DFT results

Task: estimate the HSE06 on r2SCAN geometries result for a Zn atom (bonded to 4 O; 3.88 Å from the defect) (the higher in coupling of 2 such) at an O vacancy (charge 0; the missing O was bonded to 4 Zn; nearest metals Zn at 1.5 Å, Zn at 1.5 Å, Zn at 1.9 Å, Zn at 2.4 Å and Zn at 3.4 Å) in a-GaZnO (Ga:Zn = 1:5) (remark: such values missed their lab check; a learned potential made the glass).
Answer: ⁶⁷Zn C_Q 17.2 MHz

Q: What does LAK on r2SCAN geometries give for a Zn atom (bonded to 4 O; 3.35 Å from the defect) at an O vacancy (charge +2; the missing O was bonded to 2 Ga and 1 Zn; nearest metals Ga at 2.1 Å, Zn at 2.1 Å, Ga at 2.5 Å, Zn at 2.8 Å and Ga at 3.1 Å) in amorphous Ga-Zn oxide (Ga:Zn = 2:1) (remark: such values missed their lab check; a learned potential made the glass; includes a lasting rearrangement of the glass)?
A: The ⁶⁷Zn C_Q is -21.1 MHz.

Task: estimate the LAK on r2SCAN geometries result for a Zn atom (bonded to 4 O; 3.84 Å from the defect) at an O vacancy with one H 3.6 Å away (charge -1; as H on metal; the missing O was bonded to 1 In and 3 Zn; the metals nearest to the vacant site are In at 2.0 Å, Zn at 2.1 Å, In at 2.4 Å, In at 2.6 Å and Zn at 3.1 Å) in a-InZnO (In:Zn = 1:1) (remark: such values missed their lab check; a learned potential made the glass; it may ionize in a larger cell; metals trap two of the electrons, and in HSE06 such forms are almost never as stable as charge +1).
Answer: ⁶⁷Zn C_Q 19.5 MHz

Task: estimate the LAK on r2SCAN geometries result for a Zn atom (bonded to 4 O; 3.47 Å from the defect) at an O vacancy with one H 2.4 Å away (charge -1; as H on metal; the missing O was bonded to 2 In and 2 Zn; the metals nearest to the vacant site are In at 1.8 Å, Zn at 2.2 Å, In at 2.4 Å, Zn at 2.4 Å and Zn at 3.5 Å) in a-InZnO (In:Zn = 1:2) (remark: such values missed their lab check; a learned potential made the glass; it may ionize in a larger cell; metals trap two of the electrons, and in HSE06 such forms are almost never as stable as charge +1).
Answer: ⁶⁷Zn C_Q -22.6 MHz

Task: estimate the LAK on r2SCAN geometries result for a Zn atom (bonded to 4 O; 3.30 Å from the defect) at an O vacancy holding two H (charge +2; as one H on metal and a hydroxyl; the missing O was bonded to 1 Ga and 3 Zn; nearest metals Zn at 1.7 Å, Zn at 2.0 Å, Zn at 2.9 Å, Ga at 3.0 Å and Zn at 3.1 Å) in a-GaZnO (Ga:Zn = 1:2) (remark: such values missed their lab check; a learned potential made the glass; includes a lasting rearrangement of the glass).
Answer: ⁶⁷Zn C_Q -25.0 MHz

Task: estimate the LAK on r2SCAN geometries result for a Zn atom (bonded to 4 O; 3.27 Å from the defect) at an O vacancy with one H 4.1 Å away (charge -1; as H on metal; the missing O was bonded to 1 In and 3 Zn; the metals nearest to the vacant site are In at 1.4 Å, Zn at 1.8 Å, Zn at 2.1 Å, Zn at 2.7 Å and Zn at 3.3 Å) in a-InZnO (In:Zn = 1:3) (remark: such values missed their lab check; a learned potential made the glass; it may ionize in a larger cell; metals trap two of the electrons, and in HSE06 such forms are almost never as stable as charge +1).
Answer: ⁶⁷Zn C_Q 20.0 MHz

Q: What does r²SCAN give for a Zn atom (bonded to 4 O; 3.65 Å from the defect) at interstitial H (charge +1; as a hydroxyl; nearest metals Ga at 2.4 Å, Ga at 2.5 Å, Zn at 2.6 Å, Zn at 2.7 Å and Ga at 2.9 Å) in amorphous 1:3:6 indium-gallium-zinc oxide (remark: such values missed their lab check; a learned potential made the glass)?
A: The ⁶⁷Zn C_Q is 23.9 MHz and the electric field gradient asymmetry parameter is 0.55.

Q: What does r²SCAN give for a Zn atom (bonded to 4 O; 3.73 Å from the defect) at an O vacancy (charge 0; the missing O was bonded to 1 In and 2 Ga; nearest metals Ga at 1.5 Å, Ga at 1.8 Å, In at 2.9 Å, In at 2.9 Å and Zn at 3.2 Å) in amorphous 1:2:1 indium-gallium-zinc oxide (remark: such values missed their lab check; a learned potential made the glass)?
A: The ⁶⁷Zn C_Q is 25.5 MHz and the electric field gradient asymmetry parameter is 0.19.